Computed values

PtHfLi4O6 (C2) | SevenNet-l3i5 (machine-learned potential) | G_Hill: 38.91 GPa | E_Hill: 101.4 GPa | maximum zone-centre vibrational frequency of the computational cell: 583.7 cm^-1 | energy relative to the composition-weighted average of Li2PtO3 and Li2HfO3 in their C2/m forms: 7.490 meV/atom | Poisson's ratio (Voigt–Reuss–Hill average): 0.302 | longitudinal sound velocity v_l (polycrystalline): 4.455 km/s
Y2SrF8 (C2/m) | DFT-PBEsol | average high-frequency dielectric constant: 2.569 | directionally averaged long-wavelength refractive index: 1.603
WMo2Se2Te4 (P-6m2) | DFT-r2SCAN (remark: doubtful: it includes the strain energy of another functional's geometry) | formation energy from the elements: -0.4 eV per atom
Pt2YGe2 (I4/mmm) | DFT-r2SCAN | volume: 19 Å³/atom
Ga2In2PSbAsN (Pm) | DFT (LDA) | formation energy from the elements: -0.1 eV per atom
Na4H3F (I4/mmm) | SevenNet-0 (machine-learned potential) | formation energy from the elements: -0.8 eV per atom
CuFr5O2Te (P4/mmm) | DFT-PBEsol (remark: without LO-TO splitting) | highest phonon wavenumber at q = 0 (without LO–TO splitting): 603 cm^-1
Pb2Se3S (Fmm2) | DFT-PBEsol | volume: 25 Å³/atom
Ti3VCr2N6 (C2/m) | DFT-HSE06 | magnetic moment: 0.6 μ_B/atom
Zn2Ca2SeTe3 (Cm) | DFT-r2SCAN | hole effective mass m_h* harmonically averaged over directions: 0.707 m₀
Pb5CdS2Se4 (P1), on the lattice of CdHg5S2Se4 | DFT-r2SCAN (remark: without LO-TO splitting) | highest phonon wavenumber at q = 0 (without LO–TO splitting): 250 cm^-1
SnSr2O3F2 (P4/nmm) | DFT-r2SCAN | computed E_g: 2.4 eV
ZnBAlS4 (I-4) | DFT-r2SCAN | crystal density: 2.931 g/cm^3 | average nearest-neighbor distance: 2.039 angstrom | cell parameter a: 5.350 angstrom | lattice parameter c: 9.161 angstrom | avg. NN distance at the B site (4 neighbors): 1.935 angstrom
C15 Cr2Hf | DFT-r2SCAN | lowest optical phonon frequency at Γ (imaginary shown as negative): 165.6 cm^-1
SnNbS2Se2 (P-6m2), at 1 GPa | HSE06+D3(BJ) | computed E_g: 0.0 eV
Zn4HgSTe4 (R3m) | PET-MAD-S 1.6 (machine-learned potential) | lowest optical phonon frequency at Γ (imaginary shown as negative): 21.83 cm^-1
Si3Ge3N8 (R-3m) | HISS+SOC | elastic stiffness constant C13: 105.0 GPa | elastic stiffness constant C33: 756.9 GPa | elastic stiffness constant C44: 213.8 GPa | Poisson's ratio (Voigt–Reuss–Hill average): 0.197 | empirically estimated Vickers hardness: 36.56 GPa | longitudinal sound velocity v_l (polycrystalline): 10.72 km/s
Nb2CaO6 (C2/m) | MACE-MPA-0 (machine-learned potential) | formation energy from the elements: -3.0 eV per atom [measured: Nb2CaO6 (Pbcn): formation enthalpy -2675.2 kJ/mol, or -3.0807 eV/atom (298 K)]
LiZn3 (P63/mmc) | DFT-HSE06 | formation energy from the elements: -0.1 eV per atom
Cu3Ti2Hf (P-3m1) | DFT-HSE06 | near-Fermi-level density of states (DOS, window half-width ≈ 0.2 eV): 0.412 states/eV per atom | electron spin polarization in an energy window around E_F: -12.70 % | highest spin magnetic moment among all atomic sites: 1.029 μ_B
Zn3Cd3Se2Te4 (Cm) | DFT-PBEsol | formation energy from the elements: -0.4 eV per atom
Ga2AlZn3Y6 (Immm), +2.4% uniaxial strain along [001] | PET-OMat-S (machine-learned potential) | lowest optical phonon frequency at Γ (imaginary shown as negative): 58.74 cm^-1
AlGa2AgLa (I-4m2) | DFT-HSE06 | bulk modulus: 81 GPa
ZrLi2KCsTe4 (P2), on the lattice of CsKLi2ZrSe4 | DFT-PBEsol (remark: doubtful) | average high-frequency dielectric constant: 6.310 | directionally averaged long-wavelength refractive index: 2.512